Simulation summary

[r²SCAN] HgAgPS4 (Pc, #7), (10-1)-oriented surface, S-terminated, with AgHgP beneath, from the bulk band edges: ionisation energy = 6.47 eV
[HSE06] Y(NO3)3 (yttrium nitrate) (P2_1/c, #14), (100)-oriented surface, O-terminated, with O and N beneath, from the bulk band edges: ionisation energy = 9.59 eV
[r²SCAN] PrSiP3 (Pna2_1, #33), (110)-oriented surface, terminated by a half-occupied layer of P, with SiP, Pr, Pr, P, SiP (out of SiP2) and P beneath, from the bulk band edges (remark: 4f levels left out): ionisation energy = 4.32 eV
[r2SCAN+rVV10] Y2BaS4 (Pnma, #62), (001)-oriented surface, S-terminated, with BaS beneath, from the bulk band edges: ionisation energy = 5.82 eV